Calculated properties

| Formula | Symmetry | System | Method | Remark | Separation of the neighboring iridium atoms pulled apart most under tensile loading to 12.5% strain [Å] | Separation of the neighboring iridium atoms pulled apart most under tensile loading to 15% strain [Å] | Separation of the neighboring iridium atoms pulled apart most under tensile loading to 17.5% strain [Å] | Separation of the neighboring iridium atoms pulled apart most under tensile loading to 20% strain [Å] | Separation of the neighboring iridium atoms pulled apart most under tensile loading to 22.5% strain [Å] | Separation of the neighboring iridium atoms pulled apart most under tensile loading to 25% strain [Å] |
|---|---|---|---|---|---|---|---|---|---|---|
| iridium | No. 225 | [100] tensile test at a constant confining pressure of 4 GPa, other stresses relaxed, stress and strain measured from the hydrostatically compressed state | r²SCAN | past the first instability in r2SCAN | 2.847 | 2.877 | 2.907 | 2.939 | 2.971 | 3.005 |